PBEsol run on Na2CdGeO4 [I-4] finished: static dielectric constant ε_0 = 6.9
r²SCAN run on In3S4 [Fd-3m, No. 227], -0.5% uniaxial strain along [001] finished: average DOS within approximately ±0.4 eV of the Fermi level = 0.329 states/eV per atom, total energy per atom referenced to zero strain = 0.054 meV atom⁻¹, σ (uniaxial, tension positive) = -0.163 GPa
r²SCAN run on V6C3N [R3, No. 146], on the lattice of Ta6C3N finished: average DOS within approximately ±0.2 eV of the Fermi level = 0.834 states/eV per atom
r²SCAN run on Al2PdPt3Y2 [P3m1, No. 156] finished: average DOS within approximately ±0.2 eV of the Fermi level = 0.504 states/eV per atom
PBEsol run on Ir2Ni12CuAg [Cmmm] finished: average DOS within approximately ±0.4 eV of the Fermi level = 1.546 states/eV per atom, near-E_F spin polarization = -33.42 %, largest atomic spin magnetic moment = 0.563 μ_B
EAM (force field) run on Pt2Cu7 [P-31m] finished: softest optical mode frequency at q = 0 (negative if unstable) = 73.04 cm^-1
PBEsol run on TaMo3O8 [R-3] finished: softest optical mode frequency at q = 0 (negative if unstable) = -42.51 cm^-1
LDA run on Al3PtY4 [Pmm2, No. 25] (remark: doubtful: it includes the strain energy of another functional's geometry) finished: formation enthalpy = -0.62 eV/atom
mBEEF run on HgCuAgGeSe4 [Ama2, No. 40] (remark: doubtful: it includes the strain energy of another functional's geometry) finished: ΔE relative to the I-4 configuration = 79.70 meV atom⁻¹
HSE06 run on TiSnBa2O6 [Fm-3m, No. 225], -4.5% uniaxial strain along [110], other dimensions held finished: calculated direct band gap = 4.859 eV, total energy per atom referenced to zero strain = 30.92 meV atom⁻¹, σ (uniaxial, tension positive) = -16.86 GPa
HSE06+D3 run on Ag2LiPCl6 [R3, No. 146] finished: volume = 33.1 Å3/atom
r²SCAN run on SnZnP2 [Aem2, No. 39] finished: volume = 22.6 Å3/atom